DFT results

DFT-HSE06 gives Fe on Si's site in beta-Si3N4 [P63/m] (charge 0, spin 2, about Cs symmetry, nucleus: Si with 4 N at 1.73 to 1.74 Å, 3.02 Å from the atom with the most spin) (remark: the ground state is unsure; the isotropic part lacks core polarization) an A_iso(²⁹Si) of -2.77 MHz and a ²⁹Si anisotropic hyperfine parameter b (with A∥ = a + 2b) of -0.69 MHz.

B2GP-PLYP-D3(BJ)//ωB97X-D3(BJ) predicts that gaseous TaCl3(OEt)⁻ (singlet, anion of: trichloro(ethoxo)tantalum) has a singlet–triplet electronic energy gap (E_T − E_S) of 0.22 eV.

r²SCAN+SOC gives Sr₂Pd₃P₃ [Immm, no. 71] (relaxed using the r2SCAN functional, a the shortest axis and c the longest) a ballistic conductance per unit area across the (001) plane of 0.140 ×10¹⁵ S/m², a ballistic conductance per unit area across the (100) plane of 0.298 ×10¹⁵ S/m², a ballistic conductance per unit area across the (010) plane of 0.283 ×10¹⁵ S/m², a ballistic conductance per unit area across the (110) plane of 0.321 ×10¹⁵ S/m², a ballistic conductance per unit area across the (101) plane of 0.297 ×10¹⁵ S/m² and a ballistic conductance per unit area across the (011) plane of 0.282 ×10¹⁵ S/m².

DFT-HSE06 predicts that the Sn_Si–F_O center in alpha-quartz silica (charge 0, spin 1/2, about C1 symmetry, nucleus: F with 1 Si at 1.58 Å, part of the defect, 2.9 Å from the atom with the most spin) has a ∫(ρ↑ − ρ↓) dV over the atom's Voronoi cell of 0.000 electrons.